DFT results

| Formula | System | Theory | Remark | log10 of the W(110)/SiO2 uptake rate ratio at 150 °C | log10 of the W(110)/SiO2 uptake rate ratio at 250 °C | log10 of the W(110)/SiO2 uptake rate ratio at 350 °C |
|---|---|---|---|---|---|---|
| clean W(110) vs. amorphous SiO2 with 4.1 OH/nm² | initial uptake of dimethylbis(methylcyclopentadienyl)hafnium after the inhibitor aniline (100 Pa; a full layer wherever it stays), precursor at 10 Pa | transition-state theory on optB88-vdW//r2SCAN+rVV10 (no better than guessing on published processes) | r2SCAN+rVV10 missed its lab check on sticking probabilities; first steps on ideal surfaces, not a film's selectivity; one patch of a glass that a learned potential made; the slab has a lower form; this approach missed its lab check on selectivity; uptake on W(110) is rough | -3.2 | -3.9 | -4.0 |